interstitial H near the interface of nitrided SiO2 on 4H-SiC(11-20), 3.8 Å into the 4H-SiC from interface 2, bonded to 1 C + 1 Si at charge +1, bonded to 3 Si at charge -1 | HSE06 hybrid DFT (remark: one site in one model; this method missed its lab check) | isotropic hyperfine coupling constant A_iso of the 1H nucleus with the most spin density, charge state 0 1068.2 MHz
O vacancy with 2 added F atoms near the amorphous HfO₂/amorphous InGaZnO₄ interface, 0.0 Å into the amorphous HfO2 from interface 1 | HSE06 hybrid DFT (remark: one site in one model; includes a wider rearrangement of the stack; a lower structure may be missing; not checked against measurements) | binding energy of 2 F relative to free atoms (positive = bound), in charge state +2 before and after 5.91 eV | energy required to remove 2 F as free atoms, with EF at the VBM of amorphous InGaZnO₄ 5.91 eV | energy required to remove 2 F as free atoms, with EF at the mid-gap of amorphous InGaZnO₄ 5.91 eV | binding energy of 2 F relative to free atoms (positive = bound), with the Fermi level at the conduction band minimum of amorphous InGaZnO₄ 7.65 eV
SrTiO₃ (amorphous), reaction Ti-O + H2O → Ti-OH + H-O of one molecule with one Ti-O bond, at one 1.87 Å bond picked as typical, with the attacked Ti bonded to 4 O, and the leaving O to 2 Ti and 2 Sr at angles of 89°, 91° and 136° to the bond, with the molecule beside it, before it reacts | r2SCAN+rVV10 (remark: a learned potential made the glass; other bonds change too) | Bader effective charge of the Ti being attacked 2.14 e | Bader charge on the leaving O atom -1.30 e | AIM charge on the oxygen atom from the reactant molecule -1.38 e | q_Bader(transferred H) 0.63 e
gas-phase ligand exchange Mo(CH2CHCH2)Cp(CO)2 + AlCl3 → MoCpCl(CO)2 + Al(CH2CHCH2)Cl2 | ωB97M-V//ωB97X-D3(BJ) (remark: not checked against measurements) | 298 K enthalpy of the transition structure for elementary step 1 of 2 on the singlet PES relative to infinitely separated reactants 22.5 kJ mol⁻¹
amorphous SiO2 with 4.1 OH per nm², MoCl5 adsorbed, 1.45 nm² cell | transition-state theory on rev-vdW-DF2//r2SCAN+rVV10 (remark: not checked against measurements; one patch of a glass that a learned potential made; the slab has a lower form) | Arrhenius activation energy of molecular desorption at 250 °C 0.82 eV | log10 k_des (k_des in s⁻¹) for desorption of the intact molecule at 150 °C 8.1 | log10 k_des (k_des in s⁻¹) for desorption of the intact molecule at 250 °C 10.0 | log10 k_des (k_des in s⁻¹) for desorption of the intact molecule at 350 °C 11.3 | log10 k_des (k_des in s⁻¹) for desorption of the intact molecule at 450 °C 12.1
rupture of the Ge–H bond in GeH(GeH₃)F-H (a cluster representing germanium) on reaction with HF₂⁻ in aqueous medium, 3 further explicit waters, etchant at 1 mol/L, direct path with no adduct | LC-ωPBE-D3(BJ)/SMD//B3LYP-D4 (remark: this method missed its lab check; ωB97M-V's barriers for Ge and SiGe are far above those from measured etch rates) | ΔG‡ at 25 °C (maximum rise in G from the reactants or any prior minimum) 128.8 kJ mol⁻¹ | log₁₀(k_TST/s⁻¹) per bond (25 °C, [etchant] = 1 M) -9.8
pristine (1̄11) facet of m-HfO₂, Si atom (in C4H12NSi; bonded to N and 2 C, and to O of the surface) of reacted SiMe2(NMe2)2 (split into C4H12NSi (on Hf and O) and C2H6N (on Hf)), coverage 0.76 per nm² | PBEsol ΔSCF on r2SCAN+rVV10 geometries (remark: its lab check passed, but had no case like this; other products may be lower) | Si 2p3/2 core-electron binding energy (CEBE) from the adsorbate-free substrate's vacuum level on a scale anchored to one measured line 106.70 eV
gaseous TeOF, name: fluorooxotellurium | B2GP-PLYP-D3(BJ)//ωB97X-D3(BJ) | adiabatic electron affinity Eea 1.95 eV
gas-phase dissociative electron attachment e⁻ + GaMe3(PH3) → GaMe3⁻ + PH3 | PBE0-D3(BJ)//ωB97X-D3(BJ) (remark: not checked against measurements) | 0 K thermochemical threshold energy 0.46 eV
supported Ag_4 cluster on bare α-Al₂O₃(0001), unreacted with the surface | DFT (PBEsol) (remark: the same calculation in r2SCAN+rVV10 missed its lab check; the flat form isn't level) | energy of the heaped or upright form less the flat-lying form 0.51 eV
InGaZnO₄ (amorphous, low density, 5.53 g/cm³), H atom (of a hydroxyl; nearest O at 1.000 and 1.62 Å; its O has Ga at 1.94 Å (which has 4 O), Zn at 1.98 Å (4 O)) at interstitial H (charge -1; as a hydroxyl; nearest metals Ga at 2.3 Å, Zn at 2.4 Å, Zn at 2.7 Å, Ga at 2.8 Å and In at 2.9 Å) | r2SCAN meta-GGA (remark: such values missed their lab check, which had only other elements; a learned potential made the glass; metals trap two of the electrons, and in HSE06 such forms are almost never as stable as charge +1) | ²H quadrupole coupling constant C_Q 0.190 MHz | asymmetry ηQ of the quadrupole coupling tensor 0.17
a Si dangling bond (backed by two Si and one O) near the interface of HfO2 on Si(001), 0.6 Å into the Si from interface 2, the lower (001) face of Si against HfO2, total charge 0, reaction: Si-H → H in one of that atom's back bonds | r2SCAN meta-GGA (remark: one path at one site in one model; the same calculation in HSE06 missed its lab check) | ΔE‡ (forward) 2.01 eV | Ea,rev 0.07 eV | energy of reaction (final minus initial state) 1.94 eV